Calculated properties

At the PBEsol level, the band of the antisymmetric N-C stretch of CH3 bonded to N (mixed with the rock of CH3 bonded to N; 2 modes per cell) at the reacting site after the step Si-H* + HfCp(NMe2)3 → Si-Hf(C5H5)(NMe2)2* + HNMe2 on hydrogen-terminated silicon (100)-(2×1) with one hydrogen atom at each end of every dimer (cell area 1.2 nm²) (remark: the product may have lower forms) shows a mean length of the stretching bonds of 1.443 Å. According to PBEsol, the band of the C-C stretch of CH bonded to two C (mixed with the bend of CH bonded to two C; the 2nd highest in wavenumber of 4 such; one mode per cell) at the reacting site after the step O-H* + SiPh(OMe)3 → O-SiPh(OMe)2* + MeOH on α-cristobalite SiO2(101) slab bearing 4.9 single silanols (≡Si-OH) per square nanometer of surface (cell area 1.6 nm²) (remark: the product may have lower forms) has a mean length of the stretching bonds of 1.397 Å. According to rev-vdW-DF2, the band of the N-H stretch of hydrogen-bonded NH2 bonded to two Si (the lower in wavenumber of 2 such; one mode per cell) at the reacting site before the step N-MoF5* + N2H4 → N-MoF4(NHNH2)* + HF (earlier: MoF6 binds at N-H and loses F as HF; one surface proton had also moved) on β-Si3N4(0001) with 6.0 NH2/nm² and 6.0 NH/nm² (cell area 1.5 nm²) has a mean length of the stretching bonds of 1.062 Å.